DFT results

compound, symmetry, case, method, remark, mean phonon-defect scattering rate (2 THz) [ns⁻¹], mean phonon-defect scattering rate (3 THz) [ns⁻¹], mean phonon-defect scattering rate (4 THz) [ns⁻¹], mean phonon-defect scattering rate (6 THz) [ns⁻¹], mean phonon-defect scattering rate (8 THz) [ns⁻¹], mean phonon-defect scattering rate (12 THz) [ns⁻¹]
4H-silicon carbide, P63mc, "Mn_i center, 4H host, 1×10²⁰ defects per cm³ in charge state +1, scattering by free electrons and holes omitted", HSE06 (partly with r²SCAN force constants) + T-matrix and Boltzmann transport, the same calculation in r2SCAN missed its lab check on dopants that give free carriers; the defect's scattering is probably a little low, 0.33, 1.8, 6.3, 40, 110, 110